Computed values

r2SCAN+rVV10 predicts that Cs2LiPuI6 (C2/m) has a gravimetric heat capacity at constant volume (298 K) of 0.192 J/g·K. r2SCAN + spin-orbit coupling gives monoclinic IrSi3P3 (P21) a Seebeck coefficient along the most conductive principal axis at 900 K without doping of -432 μV/K, a thermopower S at 900 K (undoped, direction of second-highest electrical conductivity) of -327 μV/K and an intrinsic S at T = 900 K along the principal axis with the smallest σ of -285 μV/K.